Simulation summary

1. rutile GeO₂, Al(Ge)–N(O), charge +1, spin 1/2, about C1 symmetry, nucleus: Ge with 6 O at 1.82 to 2.03 Å, 2.78 Å from the atom with the most spin: HSE06 (remark: this charge is never the stable one) ⁷³Ge NQCC (eQV_zz/h) 22.8 MHz, asymmetry parameter η 0.53, site spin magnetisation (Voronoi-cell integration) 0.009 electrons, spin-up minus spin-down s occupation in the atom's PAW sphere 0.002 electrons, local p-channel spin population (PAW-sphere projection) 0.005 electrons, d-projected spin magnetization within the atom's PAW sphere 0.002 electrons
2. zincite (ZnO), Ga(Zn)–V(Zn), net spin 1 μB at charge 0 and 0 μB at charge -1: DD-r2SCAN (remark: such values missed their lab check) Eem for electron capture at q = 0 (vertical, if radiative) 1.06 eV, E_abs for electron photoemission to the conduction band from q = -1 (vertical) 2.79 eV, vertical emission energy for radiative capture of a hole by the defect in charge state -1 0.56 eV, vertical valence-band-to-defect transition energy, initial charge 0 2.29 eV
3. TiO₂ in non-crystalline form, reaction Ti-O + H2S → Ti-SH + H-O of one molecule with one Ti-O bond, at one 2.08 Å bond picked for a low transition state and for a low product, with the attacked Ti bonded to 5 O, and the leaving O to 2 Ti at an angle of 143° to the bond: transition-state theory on r2SCAN+rVV10 (remark: not checked against measurements; a learned potential made the glass; other bonds change too; includes the molecule's move from another atom, where it may react more easily; the attacked bond doesn't fully break; no tunnelling or back reaction) log10(A/s⁻¹) at 25 °C (ZPE term included in A) 14.4, log10(A/s⁻¹) at 400 °C (ZPE term included in A) 13.5, log10(A/s⁻¹) at 900 °C (ZPE term included in A) 13.2
4. Cu adatom on single-layer 1T-PtS₂: r2SCAN+rVV10 (remark: may depend on the cell and k-mesh) shortest adatom–S bond length at the saddle point of the hop with the lowest activation energy 2.21 Å, adatom height at the transition state of the easiest hop, relative to the clean surface's outermost atom 1.29 Å, Bader charge at the saddle point for the most favorable hop 0.52 e, unsigned Hirshfeld spin moment of the adatom in the transition state for the easiest hop 0.00 μ_B
5. Sn (I4₁/amd, tetragonal), white-tin-type structure, in tension along [001], other stresses relaxed: r2SCAN (remark: past the first instability in r2SCAN) smallest tin–tin separation at maximum stress between atoms that were neighbours at zero strain 2.99 Å, d_max(Sn–Sn) at peak stress over the neighbour pairs of the undeformed lattice 3.67 Å
6. interstitial H in non-crystalline In-Mg oxide of metal ratio In:Mg = 5:1, mean over sites: HISS + transition-state theory with r2SCAN prefactors (remark: a learned potential made the glass; not checked against measurements; in r2SCAN it would probably ionise first at some sites; leaves out hops that are too fast for the theory, which lowers the mean) order of magnitude (log10) of the per-second rate of the lowest-barrier H hop among the metals at 100 °C, charge state -1 2.4, order of magnitude (log10) of the per-second rate of the lowest-barrier H hop among the metals at 250 °C, charge state -1 5.2, order of magnitude (log10) of the per-second rate of the lowest-barrier H hop among the metals at 400 °C, charge state -1 6.9
7. monoclinic HfO₂, V(O)–V(O), on the O site with 4 Hf neighbours at a mean 2.20 Å and the O site with 3 Hf neighbours at a mean 2.08 Å, net spin 0 μB at charge +2 and 1 μB at charge +1, in a metastable form at charge +2: HSE06 (remark: the pair isn't bound at some charges) ΔQ (+2/+1) 2.98 amu^½ Å, maximum atomic displacement between charge states +2 and +1 0.12 Å
8. reaction of adsorbed MoO₂Br₂ with adsorbed Si to form adsorbed MoO₂Br and adsorbed SiBr on the Si-terminated (110) facet of Mo₅Si₃: harmonic transition-state theory on RPBE//rev-vdW-DF2 log10(kf/s⁻¹) at 200 °C, per site at unit coverages 3.3, log10(kf/s⁻¹) at 300 °C, per site at unit coverages 5.0, log10(kf/s⁻¹) at 400 °C, per site at unit coverages 6.2, log10 of the reverse reaction rate per site in s⁻¹ at unit coverages and 300 °C -2.0
9. GaAs(110) (clean surface), C atom (bonded to 3 C) of intact adsorbed Pt(MeCp)Me3, coverage 0.74 per nm²: HSE06 ΔSCF on r2SCAN+rVV10 geometries (remark: not checked against measurements; partly dissociated, with a bond stretched by over 18%) core-level C 1s binding-energy shift (relative to C bonded to 3 C and Pt in gaseous Pt(MeCp)Me3) -1.30 eV
10. amorphous Ga-Zn-O with Ga:Zn = 5:1, Zn atom (bonded to 4 O; 2.83 Å from the defect) at an O vacancy (charge +2; the missing O was bonded to 2 Ga and 1 Zn; nearest metals Ga at 1.6 Å, Ga at 2.4 Å, Zn at 2.8 Å, Ga at 3.4 Å and Ga at 3.6 Å): HSE06 on r2SCAN geometries (remark: such values missed their lab check; a learned potential made the glass) QCC C_Q for Zn-67 30.0 MHz
11. pyrrole adsorbed on Si(111), with one H on each top Si atom, coverage 0.87 per nm², intact: r2SCAN+rVV10 Bader net charge on the adsorbed molecule or its fragments 0.01 e, E_vac(after adsorption) − E_vac(before adsorption) 0.12 eV
12. amorphous 2:1:3 indium-gallium-zinc oxide, O atom (bonded to 1 Ga and 3 Zn; 3.39 Å from the defect) at an O vacancy (charge +2; the missing O was bonded to 2 In and 1 Zn; nearest metals In at 2.3 Å, In at 2.5 Å, Zn at 2.8 Å, Ga at 2.9 Å and Ga at 3.0 Å): LAK on r2SCAN geometries (remark: such values missed their lab check; a learned potential made the glass) electric quadrupole coupling constant C_Q of the O-17 nucleus -2.96 MHz
13. reaction Ru(dmbd)(CO)3* + O* → Ru(CO)3* + CH3C(CH2)C(CH3)CH2O* on Ru(10-15) precovered with 5.9 O per nm², 1.69 nm² cell, dmbd: 2,3-dimethylbutadiene: RPBE//rev-vdW-DF2 (remark: the layer rearranges into a higher form than its reference, and a lower one may exist; the search may have missed a lower arrangement of the layer; the clean surface was searched harder than the layer; only an estimate, as no saddle converged; it binds differently on the clean surface; the clean surface's cell may differ in width) TS energy shift, covered minus clean surface, gas-referenced 1.94 eV
14. (101) surface of α-cristobalite SiO₂ with 4.9 Q³ silanols/nm², band of the torsion of OH bonded to Mo (mixed with the bend of OH bonded to Mo; the higher in wavenumber of 2 such; one mode per cell) at the reacting site after the step O-MoCl3(OH)* + H2O → O-MoCl2(OH)2* + HCl (earlier: MoCl5 binds at O-H and loses Cl as HCl, then H2O replaces the grafted group's Cl with OH, releasing HCl), 1.6 nm² cell: rev-vdW-DF2 (remark: not checked against measurements; the product may have lower forms; less sure, as it couples to atoms that were held) surface-normal component of the infrared intensity per cell 63 km/mol
15. Zn2SnO4 (P4122) with Hf on 3.12% of the Zn sites (7.7×10²⁰ cm⁻³), periodic array of neutral dopants, site beside 6 O, at the undoped r2SCAN lattice, no spin-orbit coupling: TASK on r2SCAN geometries (remark: not checked against measurements) ΔE_VBM (doped minus undoped, host cores aligned) -0.018 eV, VBM spectral weight 86 %, Hf-projected weight of the valence-band edge 0.0 %, energy shift of the bottom of the conduction band on doping, with the cores of the host atoms lined up -0.102 eV, unfolded spectral weight of the conduction band minimum 99 %, Hf contribution to the conduction band minimum 0.7 %
16. H₂SO₅-induced oxidation in water of the Ge–Si linkage in a GeH(SiH₃)₂–SiH₃ cluster representing SiGe, 3 further explicit waters, etchant at 1 mol/L, its parts already together, one-step oxidation: ωB97M-V/C-PCM//B3LYP-D4 (remark: this method missed its lab check; probably too high, as this functional overestimates saddles with a long O-O bond; ωB97M-V's barriers for Ge and SiGe are far above those from measured etch rates) maximum Gibbs energy rise from the reactants or any minimum to a later transition state at 25 °C 141.6 kJ/mol, log10 of the Eyring rate constant per bond (s⁻¹) at 25 °C and 1 M preassociated etchant -12.0